Calculated properties

Compound  Space group  Functional  Bulk/shear modulus ratio  Longitudinal sound velocity [km s⁻¹]  Shear wave velocity [km s⁻¹]  Average sound speed v_avg [km s⁻¹]  ΘD [K]  Glass limit of κ_lat [W/m-K]
Mg2SnGeN4  Pmn21, No. 31  r²SCAN  1.90  7.22  4.01  4.47  570  1.6